{"formula": "In2Pd6B", "sg": "P4/mmm, no. 123", "xc": "r2SCAN meta-GGA", "optical reflectivity R at 450 nm [%]": 52, "optical reflectivity R at 550 nm [%]": 59, "optical reflectivity R at 633 nm [%]": 65, "optical reflectivity R at 650 nm [%]": 65}
{"formula": "Zn4MgBa2Si3", "sg": "P-4m2, no. 115", "xc": "r2SCAN meta-GGA", "optical reflectivity R at 450 nm [%]": 52, "optical reflectivity R at 550 nm [%]": 51, "optical reflectivity R at 633 nm [%]": 51, "optical reflectivity R at 650 nm [%]": 51}
{"formula": "Pt2Ir2Rh", "sg": "C2/m, no. 12", "xc": "r2SCAN meta-GGA", "optical reflectivity R at 450 nm [%]": 76, "optical reflectivity R at 550 nm [%]": 77, "optical reflectivity R at 633 nm [%]": 78, "optical reflectivity R at 650 nm [%]": 78}
{"formula": "Y3Ca5S8", "sg": "R-3m, no. 166", "xc": "r2SCAN meta-GGA", "optical reflectivity R at 450 nm [%]": 7, "optical reflectivity R at 550 nm [%]": 3, "optical reflectivity R at 633 nm [%]": 16, "optical reflectivity R at 650 nm [%]": 26}
{"formula": "Pt2PdLa4", "sg": "C2/m, no. 12", "xc": "r2SCAN meta-GGA", "optical reflectivity R at 450 nm [%]": 40, "optical reflectivity R at 550 nm [%]": 50, "optical reflectivity R at 633 nm [%]": 52, "optical reflectivity R at 650 nm [%]": 53}
{"formula": "La3GeSe2", "sg": "Immm, no. 71", "xc": "r²SCAN+rVV10", "optical reflectivity R at 450 nm [%]": 30, "optical reflectivity R at 550 nm [%]": 29, "optical reflectivity R at 633 nm [%]": 29, "optical reflectivity R at 650 nm [%]": 29}
{"formula": "AlMnGe", "sg": "Cm, no. 8", "xc": "r2SCAN meta-GGA", "optical reflectivity R at 450 nm [%]": 56, "optical reflectivity R at 550 nm [%]": 54, "optical reflectivity R at 633 nm [%]": 54, "optical reflectivity R at 650 nm [%]": 55}
{"formula": "SnAuLi", "sg": "P6_3/mmc, no. 194", "xc": "r2SCAN meta-GGA", "optical reflectivity R at 450 nm [%]": 66, "optical reflectivity R at 550 nm [%]": 67, "optical reflectivity R at 633 nm [%]": 67, "optical reflectivity R at 650 nm [%]": 67}
{"formula": "InMnRh2", "sg": "P4/mmm, no. 123", "xc": "r2SCAN meta-GGA", "optical reflectivity R at 450 nm [%]": 43, "optical reflectivity R at 550 nm [%]": 52, "optical reflectivity R at 633 nm [%]": 55, "optical reflectivity R at 650 nm [%]": 55}
{"formula": "La5Sn3Br", "sg": "P63/mcm", "xc": "r2SCAN meta-GGA", "optical reflectivity R at 450 nm [%]": 42, "optical reflectivity R at 550 nm [%]": 46, "optical reflectivity R at 633 nm [%]": 43, "optical reflectivity R at 650 nm [%]": 43}
{"formula": "CuPt3Sc2Si4", "sg": "P-4m2, no. 115", "xc": "r2SCAN meta-GGA", "optical reflectivity R at 450 nm [%]": 44, "optical reflectivity R at 550 nm [%]": 41, "optical reflectivity R at 633 nm [%]": 45, "optical reflectivity R at 650 nm [%]": 46}
{"formula": "Au4Cu2La", "sg": "I4/mmm, no. 139", "xc": "r2SCAN meta-GGA", "optical reflectivity R at 450 nm [%]": 51, "optical reflectivity R at 550 nm [%]": 56, "optical reflectivity R at 633 nm [%]": 63, "optical reflectivity R at 650 nm [%]": 64}
{"formula": "Ga3ZnZr4", "sg": "Pmm2, no. 25", "xc": "r2SCAN meta-GGA", "optical reflectivity R at 450 nm [%]": 40, "optical reflectivity R at 550 nm [%]": 36, "optical reflectivity R at 633 nm [%]": 43, "optical reflectivity R at 650 nm [%]": 45}
{"formula": "Pt2Pd3Ba", "sg": "P6/mmm, no. 191", "xc": "r2SCAN meta-GGA", "optical reflectivity R at 450 nm [%]": 58, "optical reflectivity R at 550 nm [%]": 58, "optical reflectivity R at 633 nm [%]": 63, "optical reflectivity R at 650 nm [%]": 63}
{"formula": "Sn3Zr5P", "sg": "P6_3/mcm, no. 193", "xc": "r2SCAN meta-GGA", "optical reflectivity R at 450 nm [%]": 46, "optical reflectivity R at 550 nm [%]": 50, "optical reflectivity R at 633 nm [%]": 52, "optical reflectivity R at 650 nm [%]": 52}
{"formula": "PdYGe3", "sg": "Cmmm, no. 65", "xc": "r2SCAN meta-GGA", "optical reflectivity R at 450 nm [%]": 57, "optical reflectivity R at 550 nm [%]": 54, "optical reflectivity R at 633 nm [%]": 57, "optical reflectivity R at 650 nm [%]": 58}
{"formula": "Pd4Y3P4", "sg": "Immm, no. 71", "xc": "r2SCAN meta-GGA", "optical reflectivity R at 450 nm [%]": 40, "optical reflectivity R at 550 nm [%]": 43, "optical reflectivity R at 633 nm [%]": 41, "optical reflectivity R at 650 nm [%]": 41}
{"formula": "Al5Ca", "sg": "P6/mmm, no. 191", "xc": "r2SCAN meta-GGA", "optical reflectivity R at 450 nm [%]": 75, "optical reflectivity R at 550 nm [%]": 72, "optical reflectivity R at 633 nm [%]": 71, "optical reflectivity R at 650 nm [%]": 72}
{"formula": "BiAuMg3", "sg": "P2_1/m, no. 11", "xc": "r2SCAN meta-GGA", "optical reflectivity R at 450 nm [%]": 63, "optical reflectivity R at 550 nm [%]": 58, "optical reflectivity R at 633 nm [%]": 56, "optical reflectivity R at 650 nm [%]": 56}
{"formula": "PdAgO3", "sg": "Cmmm, no. 65", "xc": "r2SCAN meta-GGA", "optical reflectivity R at 450 nm [%]": 42, "optical reflectivity R at 550 nm [%]": 42, "optical reflectivity R at 633 nm [%]": 37, "optical reflectivity R at 650 nm [%]": 37}
{"formula": "Pt3SrSi2", "sg": "P6_3/mmc, no. 194", "xc": "r2SCAN meta-GGA", "optical reflectivity R at 450 nm [%]": 40, "optical reflectivity R at 550 nm [%]": 60, "optical reflectivity R at 633 nm [%]": 60, "optical reflectivity R at 650 nm [%]": 63}
{"formula": "Al2Au5", "sg": "C2/c, no. 15", "xc": "r2SCAN meta-GGA", "optical reflectivity R at 450 nm [%]": 65, "optical reflectivity R at 550 nm [%]": 70, "optical reflectivity R at 633 nm [%]": 74, "optical reflectivity R at 650 nm [%]": 75}
{"formula": "Mo3N2", "sg": "R-3m, no. 166", "xc": "r2SCAN meta-GGA", "optical reflectivity R at 450 nm [%]": 47, "optical reflectivity R at 550 nm [%]": 50, "optical reflectivity R at 633 nm [%]": 48, "optical reflectivity R at 650 nm [%]": 48}
{"formula": "Ni3RhB2", "sg": "C2/m", "xc": "r2SCAN meta-GGA", "optical reflectivity R at 450 nm [%]": 48, "optical reflectivity R at 550 nm [%]": 49, "optical reflectivity R at 633 nm [%]": 52, "optical reflectivity R at 650 nm [%]": 53}